DFT results

Br₆KRb₂Tl in P2₁/c, monoclinic by r²SCAN+rVV10 → mean Bader charge (Rb) 0.86 e, mean Bader charge (K) 0.83 e, mean Bader charge (Tl) 1.19 e, mean Bader charge (Br) -0.62 e
Ca2Zn5Ga in Cmcm by DFT-r2SCAN → mean Bader charge (Ca) 1.37 e, mean Bader charge (Zn) -0.38 e, mean Bader charge (Ga) -0.85 e
MoRhRuW in Pmmm, orthorhombic by DFT-r2SCAN → mean Bader charge (W) 0.65 e, mean Bader charge (Mo) 0.65 e, mean Bader charge (Ru) -0.53 e, mean Bader charge (Rh) -0.77 e
MgO₄PdZn in Imma, orthorhombic by DFT-r2SCAN → mean Bader charge (Mg) 1.75 e, mean Bader charge (Zn) 1.34 e, mean Bader charge (Pd) 1.47 e, mean Bader charge (O) -1.14 e
Al₃Ba₂Mg₆ in P6̄2m, hexagonal by DFT-r2SCAN → mean Bader charge (Ba) 1.17 e, mean Bader charge (Mg) 0.92 e, mean Bader charge (Al) -2.61 e
GaRh₃Si₄Y₂ in P4̄m2, tetragonal by DFT-r2SCAN → mean Bader charge (Y) 1.76 e, mean Bader charge (Rh) -1.53 e, mean Bader charge (Ga) 0.10 e, mean Bader charge (Si) 0.24 e
MgRb₂S₄Ti in I4̄, tetragonal by r²SCAN+rVV10 → mean Bader charge (Rb) 0.83 e, mean Bader charge (Mg) 1.67 e, mean Bader charge (Ti) 1.83 e, mean Bader charge (S) -1.29 e
Sc4Ga3Si in Pmm2 by DFT-r2SCAN → mean Bader charge (Sc) 1.50 e, mean Bader charge (Ga) -1.44 e, mean Bader charge (Si) -1.66 e